First-principles data

## molybdenum germanide MoGe$_2$ (space group Pnma)
r²SCAN results
shear modulus: 124 GPa
Young's modulus: 301 GPa

## BiSbTe3 (space group P2/m)
r2SCAN+rVV10 results
shear modulus: 19 GPa
Young's modulus: 47 GPa

## ordered BeTe$_{0.25}$Se$_{0.75}$ (space group I$\bar{4}$2m)
r²SCAN results
shear modulus: 52 GPa
Young's modulus: 127 GPa

## potassium cadmium fluoride KCdF$_3$ (space group Pnma)
r2SCAN+rVV10 results
shear modulus: 21 GPa
Young's modulus: 56 GPa

## Pb2Al6SnSi6O24 (space group P-3)
r²SCAN results
shear modulus: 41 GPa
Young's modulus: 109 GPa

## tantalum molybdenum telluride TaMo$_5$Te$_8$ (space group P3$_1$)
r²SCAN results
shear modulus: 15 GPa
Young's modulus: 39 GPa

## scandium magnesium carbide Sc$_2$MgC (space group P6$_3$/mmc)
r²SCAN results
shear modulus: 36 GPa
Young's modulus: 91 GPa

## Zn$_4$Au$_{12}$La$_4$Ba$_3$Cs (space group P6/mmm)
r²SCAN results
shear modulus: 16 GPa
Young's modulus: 45 GPa

## ScHfVSiO8 (space group I-4m2)
r²SCAN results
shear modulus: 82 GPa
Young's modulus: 216 GPa

## Ta$_2$CSe$_2$ (space group P$\bar{3}$m1)
r²SCAN results
shear modulus: 39 GPa
Young's modulus: 95 GPa

## ordered In$_{0.75}$Al$_{0.25}$P (space group P$\bar{4}$3m)
r2SCAN+rVV10 results
shear modulus: 37 GPa
Young's modulus: 96 GPa

## GaCuAgBS$_4$ (space group Pc)
r2SCAN+rVV10 results
shear modulus: 38 GPa
Young's modulus: 100 GPa

## Hf$_3$ZrTi$_5$ intermetallic (space group P$\bar{6}$2m)
LDA results
shear modulus: 59 GPa
Young's modulus: 152 GPa

## YbMo6S8 (space group R-3)
r²SCAN results
shear modulus: 32 GPa
Young's modulus: 84 GPa

## HfGeSi (space group Cmcm)
r²SCAN results
shear modulus: 86 GPa
Young's modulus: 210 GPa

## Cs2PdTe2 (space group C2/m)
r2SCAN+rVV10 results
shear modulus: 8.6 GPa
Young's modulus: 23.2 GPa

## BaCePd$_2$ intermetallic (space group Pmmn)
r²SCAN results
shear modulus: 14 GPa
Young's modulus: 38 GPa

## Ti2TaMo2Ru2 (space group Pnma)
r²SCAN results
shear modulus: 120 GPa
Young's modulus: 308 GPa

## BaCdTiTe4 (space group Ama2)
r2SCAN+rVV10 results
shear modulus: 13 GPa
Young's modulus: 34 GPa

## Pb5Tc2O12 (space group C2/c)
r²SCAN results
shear modulus: 6 GPa
Young's modulus: 16 GPa

## Lu$_2$BiScB$_4$O$_{12}$ (space group P1)
r²SCAN results
shear modulus: 46 GPa
Young's modulus: 120 GPa

## GeB4O7 (space group P-1)
r²SCAN results
shear modulus: 12 GPa
Young's modulus: 29 GPa

## PtIn intermetallic (space group Pm$\bar{3}$m)
r²SCAN results
shear modulus: 20 GPa
Young's modulus: 57 GPa

## Ta2Al2GeSi (space group Amm2)
r²SCAN results
shear modulus: 100 GPa
Young's modulus: 249 GPa